Relaxed structures from a DFT study of a Si dangling bond (backed by two Si and one Ge, a centre of the Pb family) near the interface of SiO2 on Si0.5Ge0.5(001) strained to Si

They can include metastable forms and reference structures, such as a clean host or a free molecule. Learned potentials proposed many of the starting structures, and made any amorphous part.

A reaction's end (ClGe44H7O70Si89), relaxed in HSE06:
211
Lattice="10.8886 0 0 0 10.8886 0 0.5626 0.159 30.5215" pbc="T T T"
O 2.876 8.148 0.155
O 8.379 2.667 0.272
Si 4.414 4.149 0.631
Si 1.707 7.073 0.601
Si 3.942 9.31 0.644
Si 1.33 1.218 0.711
Si 7.287 1.538 0.773
Si 7.517 7.342 0.772
Si 9.153 9.101 0.75
Si 9.452 3.774 0.856
Si 2.817 5.391 1.875
Ge 5.633 8.219 1.95
Si 8.318 5.489 2.009
Ge 0.146 8.222 1.969
Si 2.809 10.859 2.018
Ge 5.722 2.792 2.055
Si 8.284 10.813 2.119
Ge 0.117 2.616 2.178
Ge 4.213 6.76 3.312
Ge 4.216 1.382 3.363
Si 1.544 4.075 3.392
Ge 9.717 6.788 3.435
Si 1.492 9.541 3.442
Si 7.023 4.155 3.477
Si 6.885 9.548 3.487
Ge 9.623 1.257 3.561
Si 2.881 8.167 4.744
Si 2.89 2.762 4.791
Ge 0.178 5.387 4.848
Ge 5.559 5.429 4.835
Si 8.309 8.189 4.796
Si 8.323 2.76 4.852
Ge 0.145 10.801 4.933
Ge 5.532 10.893 4.87
Ge 1.547 1.381 6.223
Ge 6.965 1.391 6.244
Si 4.194 4.081 6.237
Ge 1.573 6.809 6.213
Ge 6.976 6.821 6.223
Si 4.153 9.504 6.216
Si 9.663 4.063 6.251
Si 9.609 9.481 6.275
Si 2.871 5.418 7.641
Si 8.301 5.4 7.613
Ge 0.151 8.164 7.635
Ge 5.576 8.211 7.63
Si 2.834 10.845 7.618
Si 8.289 10.863 7.641
Ge 0.154 2.742 7.662
Ge 5.587 2.771 7.651
Ge 4.178 1.35 8.996
Si 1.544 4.081 9.046
Ge 9.649 6.76 9.019
Si 1.504 9.528 9.042
Si 6.948 9.548 9.046
Ge 9.627 1.351 9.064
Si 6.985 4.094 9.056
Ge 4.202 6.809 9.058
Si 2.88 2.733 10.42
Ge 11.034 5.387 10.446
Si 2.852 8.218 10.444
Si 8.3 8.166 10.376
Ge 5.547 10.894 10.434
Si 8.297 2.754 10.472
Ge 5.601 5.416 10.466
Ge 11.014 10.842 10.472
Ge 1.563 1.353 11.841
Si 4.207 4.053 11.836
Ge 1.534 6.796 11.836
Si 9.575 9.482 11.807
Si 4.165 9.582 11.848
Ge 6.894 1.404 11.874
Si 9.663 4.067 11.87
Ge 7.008 6.821 11.853
Ge 11.068 2.721 13.244
Si 2.904 5.401 13.21
Ge 10.959 8.147 13.203
Ge 5.589 8.26 13.181
Si 8.179 10.783 13.166
Si 8.341 5.419 13.262
Si 2.869 10.897 13.32
Ge 5.524 2.787 13.369
Ge 9.596 1.222 14.452
Si 1.586 4.089 14.621
Ge 4.285 6.817 14.562
Si 1.471 9.464 14.563
Si 7.005 4.145 14.694
Ge 9.631 6.802 14.726
Si 6.865 9.552 14.705
Ge 4.136 1.404 14.858
Si 8.338 2.629 15.882
Si 2.801 8.094 15.899
Si 10.929 10.741 15.854
Ge 11.112 5.397 16.037
Ge 5.841 5.721 16.082
Si 8.259 8.239 16.066
Si 2.991 3.042 16.224
Ge 5.555 10.903 16.255
O 0.984 1.004 16.533
Si 9.971 3.67 17.16
Si 9.441 9.746 17.349
Si 7.327 1.179 17.417
Si 4.274 4.629 17.351
Si 1.826 6.548 17.364
Si 4.012 9.397 17.358
Si 0.677 2.094 17.687
O 2.167 2.77 17.688
Ge 7.022 7.13 17.788
O 3.086 5.641 17.884
O 8.413 10.921 17.881
H 9.484 4.112 18.472
O 5.141 4.132 18.631
Cl 2.505 10.133 18.617
H 3.462 2.031 18.664
O 6.984 2.1 18.704
O 1.099 7.16 18.676
O 9.991 8.927 18.659
O 4.32 1.626 18.846
Si 5.409 8.472 18.924
O 11.114 1.318 19.03
H 4.097 0.807 19.289
Si 6.352 3.406 19.41
Si 10.662 7.665 19.432
O 9.634 6.408 19.535
O 7.583 4.471 19.577
Si 8.059 6.013 19.721
O 5.864 9.832 19.758
O 4.84 7.454 20.078
Si 10.89 1.282 20.626
O 5.843 3.044 20.883
O 11.111 8.179 20.895
O 9.316 1.2 21.027
O 0.662 2.628 21.185
O 0.702 10.822 21.205
O 7.778 6.391 21.289
Si 5.649 10.348 21.289
O 4.655 0.716 21.443
O 3.254 2.918 21.547
Si 4.607 7.603 21.678
Si 4.721 2.306 21.762
O 7.07 10.825 21.846
O 1.608 4.954 21.913
Si 10.977 9.469 21.854
O 3.072 7.231 21.996
Si 8.611 0.235 22.129
Si 1.786 3.338 22.088
O 4.985 9.12 22.107
O 9.398 9.714 22.123
O 5.543 6.607 22.525
Si 7.061 6.105 22.717
Si 2.335 6.064 22.832
O 7.058 4.54 23.156
O 5.228 2.55 23.283
O 0.828 9.191 23.253
O 8.737 0.931 23.57
O 1.505 2.827 23.59
O 3.458 5.236 23.644
O 1.334 6.714 23.91
O 7.737 6.965 23.909
Si 6.238 3.506 24.107
H 1.977 3.219 24.328
Si 0.689 8.098 24.431
O 10.043 7.807 24.76
Si 8.106 1.205 25.02
O 7.224 2.557 24.961
O 5.373 4.382 25.159
Si 3.942 5.115 25.166
Si 8.627 7.242 25.228
O 7.205 10.808 25.462
O 1.408 8.647 25.75
O 2.787 4.194 25.841
O 4.059 6.571 25.836
O 9.346 1.449 26.025
O 8.803 5.842 26.035
O 7.983 8.375 26.199
O 5.463 8.822 26.223
Si 6.9 9.553 26.446
H 2.85 10.623 26.384
O 0.796 2.673 26.674
Si 4.56 7.661 26.921
Si 2.165 9.447 26.928
Si 10.187 2.235 27.147
Si 2.067 3.554 27.134
O 9.403 3.62 27.491
Si 9.015 5.199 27.504
O 3.267 8.407 27.548
O 3.155 2.616 27.864
O 5.329 4.153 27.927
O 5.421 6.833 28.026
O 1.094 9.941 28.039
O 6.922 10.165 27.951
O 1.645 4.761 28.106
O 10.218 6.034 28.224
O 5.412 1.458 28.273
O 7.633 5.368 28.317
O 10.37 1.18 28.37
Si 4.606 2.83 28.534
Si 6.051 5.453 28.595
Si 6.177 0.234 29.018
Si 0.613 5.525 29.078
Si 11.04 10.759 29.066
O 9.934 9.749 29.698
O 1.442 6.709 29.798
O 5.112 10.228 29.847
H 7.782 7.26 29.866
O 7.265 0.916 29.989
O 4.45 3.146 30.114
O 10.933 4.472 30.148
O 5.788 5.384 30.2
H 2.501 2.278 30.259
O 0.988 0.327 30.364

A reaction's end (ClGe44H7O70Si89), relaxed in HSE06:
211
Lattice="10.8886 0 0 0 10.8886 0 0.5626 0.159 30.5215" pbc="T T T"
O 2.876 8.142 0.152
O 8.379 2.66 0.267
Si 4.401 4.14 0.636
Si 1.705 7.069 0.597
Si 3.946 9.302 0.635
Si 1.326 1.207 0.706
Si 7.286 1.529 0.762
Si 7.515 7.333 0.775
Si 9.152 9.09 0.753
Si 9.451 3.765 0.857
Si 2.81 5.386 1.878
Ge 5.631 8.212 1.948
Ge 5.724 2.786 2.049
Si 8.318 5.481 2.009
Ge 0.148 8.217 1.969
Si 2.813 10.854 2.01
Si 8.283 10.808 2.114
Ge 0.115 2.607 2.176
Ge 4.21 6.755 3.312
Ge 4.218 1.377 3.356
Si 1.539 4.069 3.391
Ge 9.718 6.782 3.432
Si 1.495 9.538 3.437
Si 7.022 4.148 3.475
Si 6.885 9.543 3.481
Ge 9.62 1.25 3.56
Si 2.882 8.167 4.745
Si 2.892 2.758 4.784
Ge 0.179 5.384 4.845
Ge 5.559 5.425 4.832
Si 8.311 8.187 4.788
Si 8.325 2.757 4.851
Ge 0.147 10.798 4.929
Ge 5.536 10.891 4.862
Ge 1.551 1.379 6.217
Ge 6.965 1.387 6.24
Si 4.193 4.078 6.232
Si 9.666 4.062 6.25
Ge 1.572 6.807 6.21
Ge 6.978 6.82 6.216
Si 4.16 9.507 6.211
Si 9.61 9.478 6.268
Ge 5.586 2.768 7.645
Si 2.872 5.418 7.637
Si 8.305 5.405 7.607
Ge 0.15 8.163 7.63
Ge 5.582 8.213 7.624
Si 2.846 10.851 7.613
Si 8.291 10.862 7.635
Ge 0.164 2.744 7.656
Ge 4.177 1.361 9.005
Ge 9.635 1.351 9.05
Si 1.548 4.084 9.048
Si 6.986 4.094 9.039
Ge 4.206 6.811 9.047
Ge 9.646 6.766 9.022
Si 1.517 9.526 9.023
Si 6.952 9.55 9.044
Si 2.89 2.754 10.437
Ge 5.608 5.42 10.448
Ge 11.033 5.39 10.445
Si 2.852 8.213 10.433
Si 8.302 8.174 10.384
Ge 11.039 10.848 10.445
Ge 5.549 10.893 10.431
Si 8.303 2.759 10.45
Ge 1.563 1.361 11.836
Ge 1.54 6.792 11.835
Si 9.619 9.49 11.783
Si 4.161 9.577 11.836
Ge 6.909 1.411 11.851
Si 4.222 4.089 11.851
Si 9.653 4.073 11.862
Ge 7.001 6.817 11.85
Si 8.237 10.81 13.117
Ge 11.058 2.731 13.232
Si 2.916 5.433 13.242
Ge 10.971 8.142 13.201
Ge 5.566 8.24 13.174
Ge 5.565 2.813 13.35
Si 8.337 5.423 13.266
Si 2.865 10.894 13.306
Ge 9.588 1.262 14.468
Si 1.574 4.09 14.608
Ge 4.246 6.88 14.64
Si 1.468 9.469 14.565
Si 6.947 9.525 14.59
Si 7.009 4.17 14.727
Ge 9.636 6.798 14.725
Ge 4.179 1.405 14.792
Si 10.893 10.725 15.829
Si 8.379 2.686 15.934
Ge 11.146 5.43 16.041
Si 2.811 8.224 16.017
Si 8.233 8.218 16.047
Ge 5.799 5.724 16.116
Ge 5.703 10.895 16.074
Si 2.998 3.02 16.165
O 0.972 0.905 16.597
Si 10.064 3.684 17.197
Si 4.205 4.607 17.338
Si 4.121 9.658 17.324
Si 9.404 9.736 17.314
Si 7.334 1.182 17.381
Si 1.816 6.603 17.407
H 3.06 0.868 17.713
Si 0.736 2.053 17.71
O 2.287 2.597 17.654
Ge 6.928 7.184 17.771
O 3.046 5.637 17.896
O 8.417 10.937 17.872
O 3.298 10.899 18.087
H 9.602 4.08 18.536
O 4.97 3.936 18.603
O 9.976 8.924 18.612
O 6.776 2 18.673
O 1.039 7.131 18.727
Si 5.373 8.576 18.96
O 11.158 1.32 19.072
Si 6.273 3.372 19.368
O 7.488 4.451 19.41
O 9.545 6.392 19.442
Si 10.574 7.652 19.426
H 2.796 10.367 19.351
Si 7.974 5.994 19.652
O 5.939 9.884 19.79
O 4.996 7.465 20.119
Cl 2.655 9.355 20.225
Si 10.818 1.349 20.653
O 5.783 3.053 20.855
O 10.879 8.173 20.921
O 9.225 1.312 20.995
O 0.601 2.697 21.199
O 7.757 6.265 21.248
Si 5.614 10.429 21.289
O 0.518 10.881 21.302
O 4.56 0.761 21.367
O 3.208 2.964 21.544
Si 4.698 7.647 21.712
Si 4.664 2.327 21.762
O 6.963 0.172 21.884
O 1.604 5.016 21.92
Si 10.791 9.489 21.859
O 3.168 7.231 22.019
Si 8.528 0.349 22.113
Si 1.744 3.394 22.091
O 9.209 9.772 22.076
O 5.085 9.162 22.153
O 5.608 6.649 22.59
Si 7.102 6.065 22.718
Si 2.378 6.095 22.84
O 7.047 4.507 23.174
O 5.192 2.551 23.276
O 0.64 9.195 23.252
O 8.756 0.993 23.569
O 1.463 2.884 23.592
O 3.467 5.221 23.651
O 1.398 6.779 23.913
O 7.875 6.91 23.862
Si 6.212 3.482 24.12
H 1.946 3.263 24.33
Si 0.695 8.125 24.449
O 10.112 7.735 24.925
Si 8.101 1.198 25.021
O 7.176 2.521 24.982
O 5.359 4.36 25.179
Si 3.934 5.101 25.176
Si 8.651 7.192 25.25
O 7.227 10.772 25.431
O 1.482 8.766 25.686
O 2.769 4.184 25.842
O 4.052 6.555 25.849
O 9.326 1.444 26.044
O 8.754 5.787 26.061
O 7.954 8.33 26.177
O 5.448 8.816 26.217
Si 6.897 9.531 26.424
H 2.917 10.675 26.491
O 0.782 2.663 26.687
Si 4.555 7.652 26.923
Si 2.197 9.48 26.94
Si 2.055 3.544 27.138
Si 10.176 2.22 27.165
O 9.392 3.596 27.532
Si 8.997 5.171 27.533
O 3.26 8.395 27.551
O 3.147 2.61 27.869
O 5.317 4.15 27.938
O 6.921 10.161 27.926
O 5.426 6.831 28.027
O 1.091 9.926 28.039
O 1.638 4.756 28.108
O 10.205 6.019 28.232
O 5.407 1.452 28.274
O 10.367 1.161 28.381
O 7.624 5.347 28.361
Si 4.598 2.822 28.539
Si 6.039 5.449 28.608
Si 6.18 0.223 29.003
Si 0.607 5.519 29.079
Si 11.039 10.739 29.07
O 9.933 9.727 29.698
O 1.435 6.705 29.797
O 5.121 10.211 29.836
H 7.78 7.255 29.868
O 7.269 0.903 29.977
O 4.441 3.134 30.121
H 2.484 2.265 30.245
O 10.937 4.466 30.156
O 5.761 5.388 30.21
O 0.985 0.304 30.372

A reaction's end (ClGe44H5O69Si89), relaxed in HSE06:
208
Lattice="10.8886 0 0 0 10.8886 0 0.5626 0.159 30.5215" pbc="T T T"
O 2.875 8.148 0.156
O 8.376 2.666 0.272
Si 4.408 4.148 0.629
Si 1.705 7.073 0.602
Si 3.942 9.31 0.644
Si 1.327 1.219 0.711
Si 7.285 1.536 0.771
Si 7.513 7.344 0.776
Si 9.151 9.101 0.754
Si 9.448 3.775 0.857
Si 2.816 5.392 1.879
Si 8.315 5.489 2.011
Ge 0.145 8.222 1.972
Ge 5.63 8.22 1.954
Si 2.807 10.859 2.018
Ge 5.718 2.791 2.053
Si 8.282 10.814 2.121
Ge 0.114 2.618 2.179
Ge 4.212 6.76 3.318
Ge 4.214 1.381 3.364
Si 1.543 4.075 3.395
Ge 9.716 6.787 3.437
Si 1.491 9.54 3.445
Si 7.019 4.153 3.478
Si 6.885 9.548 3.49
Ge 9.622 1.258 3.564
Si 2.89 2.761 4.793
Ge 5.558 5.428 4.839
Si 2.88 8.168 4.75
Si 8.31 8.189 4.798
Si 8.322 2.76 4.856
Ge 0.178 5.388 4.851
Ge 0.144 10.802 4.936
Ge 5.533 10.893 4.872
Ge 1.548 1.38 6.227
Ge 6.964 1.39 6.249
Si 4.193 4.08 6.241
Ge 1.573 6.808 6.218
Ge 6.977 6.821 6.225
Si 4.156 9.507 6.221
Si 9.664 4.064 6.256
Si 9.609 9.48 6.278
Si 2.872 5.418 7.646
Si 8.303 5.403 7.618
Ge 0.15 8.164 7.64
Ge 5.579 8.211 7.633
Si 2.838 10.849 7.624
Si 8.289 10.862 7.645
Ge 0.158 2.743 7.666
Ge 5.585 2.77 7.657
Ge 4.176 1.355 9.011
Ge 9.649 6.763 9.03
Si 1.51 9.527 9.043
Ge 9.631 1.35 9.065
Si 1.546 4.082 9.055
Si 6.986 4.094 9.056
Ge 4.205 6.808 9.06
Si 6.95 9.547 9.053
Si 2.883 2.743 10.44
Si 2.855 8.213 10.446
Si 8.302 8.169 10.39
Ge 5.548 10.891 10.442
Si 8.3 2.755 10.471
Ge 5.605 5.416 10.468
Ge 11.035 5.387 10.455
Ge 11.024 10.845 10.47
Ge 1.542 6.792 11.844
Si 9.593 9.486 11.809
Ge 1.56 1.357 11.85
Ge 6.899 1.406 11.872
Si 4.216 4.069 11.856
Si 9.659 4.067 11.876
Ge 7.008 6.816 11.863
Si 4.165 9.576 11.853
Si 2.911 5.414 13.24
Ge 10.969 8.143 13.206
Ge 5.583 8.247 13.191
Si 8.202 10.798 13.159
Ge 11.061 2.725 13.255
Si 8.342 5.417 13.276
Si 2.867 10.893 13.321
Ge 5.542 2.793 13.373
Ge 9.586 1.24 14.48
Si 1.589 4.081 14.629
Ge 4.275 6.843 14.614
Si 1.467 9.466 14.57
Si 7.011 4.147 14.721
Ge 9.646 6.795 14.731
Si 6.903 9.538 14.67
Ge 4.15 1.399 14.839
Si 8.357 2.656 15.936
Si 10.925 10.744 15.857
Si 2.804 8.155 15.958
Ge 11.133 5.405 16.051
Ge 5.828 5.705 16.113
Si 8.276 8.238 16.06
Si 2.991 3.01 16.219
Ge 5.607 10.889 16.186
O 1.004 0.983 16.536
Si 10.034 3.663 17.195
Si 4.237 4.596 17.348
Si 7.32 1.167 17.414
Si 1.836 6.57 17.384
Si 4.067 9.486 17.371
Si 9.442 9.751 17.356
Si 0.741 2.071 17.703
O 2.231 2.725 17.695
Ge 7.024 7.127 17.766
O 3.081 5.637 17.894
O 8.412 10.924 17.892
H 9.579 4.091 18.523
O 5.04 3.97 18.616
O 6.824 2.009 18.718
O 1.113 7.19 18.698
O 9.99 8.93 18.664
Cl 2.84 10.543 18.666
Si 5.442 8.484 18.904
O 11.119 1.295 19.027
Si 6.33 3.395 19.39
Si 10.657 7.668 19.44
O 7.561 4.455 19.462
O 9.633 6.403 19.518
Si 8.056 5.997 19.678
O 5.975 9.812 19.732
O 4.843 7.476 20.055
Si 10.892 1.285 20.621
O 5.832 3.098 20.878
O 11.083 8.177 20.91
O 9.314 1.217 21.02
O 0.661 2.64 21.166
Si 5.654 10.392 21.218
O 0.689 10.825 21.214
O 4.668 0.775 21.29
O 7.761 6.317 21.253
O 3.252 2.944 21.534
Si 4.715 2.326 21.742
Si 4.606 7.652 21.652
O 7.047 10.88 21.846
O 1.61 4.974 21.905
Si 10.951 9.476 21.858
O 3.079 7.253 21.978
O 4.949 9.187 22.045
Si 8.596 0.257 22.12
Si 1.781 3.355 22.07
O 9.368 9.726 22.108
O 5.56 6.684 22.515
Si 7.051 6.105 22.699
Si 2.346 6.085 22.818
O 7.004 4.546 23.153
O 5.223 2.52 23.268
O 0.796 9.205 23.261
O 8.739 0.94 23.567
O 1.498 2.838 23.57
O 3.472 5.258 23.63
O 1.35 6.733 23.902
O 7.771 6.947 23.878
Si 6.212 3.492 24.104
H 1.95 3.24 24.317
Si 0.691 8.105 24.435
O 10.054 7.792 24.781
Si 8.1 1.206 25.015
O 7.212 2.555 24.953
O 5.338 4.348 25.163
Si 3.926 5.116 25.159
Si 8.627 7.231 25.218
O 7.201 10.807 25.454
O 1.417 8.66 25.746
O 2.751 4.21 25.822
O 4.062 6.564 25.841
O 9.334 1.454 26.026
O 8.787 5.833 26.035
O 7.97 8.367 26.176
O 5.454 8.823 26.221
Si 6.895 9.551 26.436
H 2.861 10.628 26.402
O 0.789 2.671 26.676
Si 4.559 7.659 26.924
Si 2.169 9.45 26.935
Si 10.179 2.234 27.149
Si 2.059 3.558 27.125
O 9.399 3.619 27.497
Si 9.012 5.198 27.505
O 3.264 8.402 27.552
O 3.162 2.627 27.842
O 5.34 4.154 27.927
O 6.92 10.164 27.942
O 5.424 6.836 28.028
O 1.093 9.94 28.043
O 1.644 4.758 28.109
O 10.221 6.035 28.216
O 5.409 1.457 28.275
O 7.636 5.374 28.328
O 10.364 1.176 28.369
Si 4.607 2.833 28.528
Si 6.054 5.456 28.6
Si 6.177 0.232 29.015
Si 0.611 5.526 29.077
Si 11.036 10.757 29.069
O 9.931 9.746 29.7
O 1.44 6.708 29.799
O 5.115 10.223 29.847
H 7.777 7.267 29.869
O 7.266 0.913 29.986
O 4.44 3.152 30.107
O 10.925 4.475 30.147
O 5.785 5.386 30.204
H 2.497 2.276 30.256
O 0.982 0.329 30.367
